DFT results

According to LDA on r²SCAN+rVV10 geometries, a free-standing (011) slab of polar orthorhombic (Pca21) HfO2 with 4 cation layers (polar axis c, with 1 × (OH⁻ added on the positive face and H⁺ added on the negative face) per 37 Å² cell) (remark: not checked against measurements; the bare film is only metastable) has a H2O adsorption energy per pair of charges placed on the faces, relative to the clean slab (negative if exothermic) of -3.699 eV. At the one-shot HSE06 on r²SCAN+rVV10 orbitals and geometries level, a free-standing (101) slab of polar orthorhombic (Pca21) Hf0.5Zr0.5O2 with 6 cation layers (polar axis c, Hf and Zr in alternate planes, with 3 H2O taken up on each face and 1 × (H⁺ taken off on the positive face and H⁺ added on the negative face) per 37 Å² cell) (remark: not checked against measurements; the bare film is only metastable) shows a reaction energy ΔE_rxn for H2O uptake (per cell, bare-film reference, negative if downhill) of -7.985 eV.